MoHf3C2Si2 [P3m1], neutral Si-site vacancy (next to 3 Hf and 3 Mo), 32-atom simulation cell | TASK | density of states within about 0.4 eV of the Fermi level: 0.324 states/eV per atom
TaW [P4/nmm] | GGA-PBEsol | density of states within about 0.4 eV of the Fermi level: 0.684 states/eV per atom
PdLaP [P63/mmc], Zn atom occupying a Pd lattice site, site fraction 1/8 | HSE (remark: doubtful) | density of states within about 0.4 eV of the Fermi level: 0.377 states/eV per atom
L12 Pd3Ti [Pm-3m] | MS-PBEl | density of states within about 0.4 eV of the Fermi level: 0.670 states/eV per atom
CaNi5 [P6/mmm], neutral Ca vacancy, 36-atom cell | HISS | density of states within about 0.4 eV of the Fermi level: 0.230 states/eV per atom | spin polarisation near the Fermi level: -17.88 % | net spin moment of the cell: 21.7 μB | largest spin moment on one atom: 0.904 μB
ZnZr4N3 [P63/mmc] | r2SCAN+SOC | density of states within about 0.4 eV of the Fermi level: 0.380 states/eV per atom
Cu7BiO12 [Im-3], neutral O vacancy, 40-atom cell | DFT-LDA | density of states within about 0.4 eV of the Fermi level: 0.505 states/eV per atom
ZrNiInSe3 [Cmcm] | r2SCAN+rVV10 | density of states within about 0.4 eV of the Fermi level: 0.512 states/eV per atom